Calculated properties

1. CoIr4La2P3 (No. 115): r²SCAN electronic DOS at the Fermi energy 0.44 per eV per atom
2. C17H17NO3 (No. 11): r2SCAN+rVV10 ΔE(VB1–VB2) 0.16 eV
3. Pt2SiSr (No. 180): r²SCAN dip position in the reflection spectrum 620 nm, R_min at the reflectivity dip 38 %
4. CaLaY2 (No. 166): r²SCAN plasma frequency 2.72 eV, √⟨v_F²⟩ 2.81 ×10⁵ m/s, product of electrical resistivity ρ and carrier mean free path λ 19.9 ×10⁻¹⁶ Ω m², min. plasma freq. 2.70 eV, maximum plasma frequency 2.73 eV, ρ × λ (best axis) 19.8 ×10⁻¹⁶ Ω m²
5. O6TeYb2 (No. 150): r²SCAN magnetisation μ0M 0.20 T
6. FeIrNbPt (No. 119): r²SCAN n(Pt 5d) per atom summed over filled states 8.8, Pt 5d-band center vs. EF (occupied states) -4.22 eV
7. Cu8Ni4Sc (No. 139): r²SCAN average Bader volume per Sc atom 11.0 Å³, average Bader volume per Ni atom 11.8 Å³, average Bader volume per Cu atom 12.4 Å³
8. AuCu2Ti2Zn2 (No. 166): r²SCAN n(Zn 3d) per atom summed over filled states 9.9, Zn 3d-band center vs. EF (occupied states) -7.82 eV
9. Ti3Mo2Pt (P4/mmm): r²SCAN imaginary part of the interband dielectric function at 3 eV 17, imaginary part of the interband dielectric function at 5 eV 14
10. FeNi5 (Cmmm): r²SCAN electronic DOS at the Fermi energy 0.61 per eV per atom
11. Al2Mo5V (No. 115): r²SCAN unscreened Drude plasma energy 3.20 eV, lowest unscreened intraband plasma energy over electric-field directions 3.10 eV, first (lowest) plasmon energy 21.77 eV, fraction of incident sunlight absorbed by an opaque specimen 38 %, luminous transmittance T_lum for a 10 nm thin film 14 %, hyperbolic bandwidth 0.00 eV
12. Nb5Ru6Zn (Cmmm): r²SCAN average Bader volume per Nb atom 13.0 Å³, average Bader volume per Ru atom 17.9 Å³, average Bader volume per Zn atom 11.5 Å³
13. BLa2Pt6Zn (No. 166): r²SCAN DOS(EF) (with SOC) 0.30 per eV per atom, cohesive energy per atom with spin-orbit coupling (SOC) 5.55 eV atom⁻¹
14. F6K2PuRb (No. 14): r2SCAN+U electric field gradient Vzz at Rb -5.94 ×10²¹ V/m², η of the EFG at Rb 0.37, absolute value of eQV_zz/h at the rubidium nucleus 19.2 MHz, highest-frequency Rb NQR line 9.81 MHz, electric field gradient Vzz at K -1.86 ×10²¹ V/m², η of the EFG at K 0.82
15. Sc5Mg6Zr (Cmmm): r²SCAN formation energy -0.02 eV atom⁻¹
16. PrIr2B2 (Fddd), 193Ir Mössbauer spectrum: r²SCAN Ir isomer shift relative to Ir metal 0.95 mm/s